r²SCAN+rVV10 run on otherwise H-terminated Si(001)-(2×1) with nonrebonded SB steps, reaction SiH2(g) → SiH2* (addition to dangling bonds; the Si atom bridges the two sites) at two neighbouring atoms of a step's edge (bare Si and bare Si), 4.73 nm² cell finished: length of the new Si-Si bond in the product (shorter of two) = 2.41 Å, length of the new Si-Si bond in the product (longer of two) = 2.41 Å